Within DFT-r2SCAN, a Zn atom (bonded to 4 O; to 3 O without the defect; 2.45 Å from the defect) at interstitial H (charge -1; as a hydroxyl; nearest metals Zn at 2.5 Å, In at 2.5 Å, In at 2.6 Å, Zn at 2.6 Å and In at 3.6 Å) in low-density amorphous InGaZnO4 (5.24 g/cm³) (remark: not checked against measurements; a learned potential made the glass; metals trap two of the electrons, and in HSE06 such forms are almost never as stable as charge +1; includes a lasting rearrangement of the glass; without the cell's charged background, about 0.2 eV higher per unit of positive charge; with the core hole its sign may differ) is found to have a Zn 1s binding energy shift in the initial-state approximation, relative to the Zn mean in the pristine film of -0.15 eV and an initial-state zinc 1s core-electron binding energy minus that of the same atom without the defect of -0.28 eV.